{"compound": "Dy2Pd2In", "space_group": "P4/mbm", "system": "(100) surface, ending in Pd over Dy", "method": "r²SCAN", "work function Φ [eV]": 3.70}
{"compound": "Mn₂FeAl₃(100)", "space_group": "P4/mmm", "system": "Mn₂Fe termination above 3 Al", "method": "r²SCAN", "work function Φ [eV]": 3.89}
{"compound": "NaPb3", "space_group": "Pm-3m", "system": "(100) surface, ending in half a plane of NaPb over 2 Pb", "method": "r²SCAN", "work function Φ [eV]": 3.19}
{"compound": "Ru₆ZnSi₅(001)", "space_group": "Immm", "system": "Ru₂Si₂ termination above Ru₂Si₂", "method": "r²SCAN", "work function Φ [eV]": 4.88}
{"compound": "Dy2Co7B3", "space_group": "P6/mmm", "system": "(0001) surface, ending in 3 Co over Dy", "method": "r²SCAN", "work function Φ [eV]": 4.61}
{"compound": "β-MoSi₂(101̄0)", "space_group": "P6₂22", "system": "half a layer of Si termination above Mo", "observed": "MoSi2 (I4/mmm): work function = 4.73 eV", "method": "r²SCAN", "work function Φ [eV]": 4.55}
{"compound": "SrRhPt", "space_group": "Imma", "system": "(101) surface, ending in half a plane of Rh over Sr", "method": "r²SCAN", "work function Φ [eV]": 2.34}
{"compound": "Zr₃AlC(010)", "space_group": "Cmcm", "system": "2 Zr termination above Zr", "method": "r²SCAN", "work function Φ [eV]": 3.53}
{"compound": "YCu4In", "space_group": "F-43m", "system": "(100) surface, ending in 2 Cu over In", "method": "r²SCAN", "work function Φ [eV]": 4.16}
{"compound": "Sc2S", "space_group": "P4/nmm", "system": "(001) surface, ending in S over Sc", "method": "r²SCAN", "work function Φ [eV]": 3.57}
{"compound": "CrTa₂Se₂S₄(0001)", "space_group": "R3m", "system": "Se termination above Cr", "method": "r²SCAN+rVV10", "work function Φ [eV]": 5.79}
{"compound": "Ta5Ge3", "space_group": "I4/mcm", "system": "(101) surface, ending in half a plane of Ta over Ge, Ta, Ge, Ta, Ge and 3 Ta", "method": "r²SCAN", "work function Φ [eV]": 3.81}
{"compound": "Ba₇TeSe₅(010)", "space_group": "Cmcm", "system": "2 Ba termination above 2 Ba and Te", "method": "r²SCAN+rVV10", "work function Φ [eV]": 2.80}
{"compound": "AuAl(100)", "space_group": "P2₁/m", "system": "Al termination above Au", "method": "r²SCAN", "work function Φ [eV]": 4.28}
{"compound": "orthorhombic Co₂P(100)", "system": "Co termination above Co, P, P, Co, Co and Co", "method": "r²SCAN", "work function Φ [eV]": 4.46}
{"compound": "YZn₁₂(110)", "space_group": "I4/mmm", "system": "2 Zn termination above 2 Zn and 2 Zn", "method": "r²SCAN", "work function Φ [eV]": 4.62}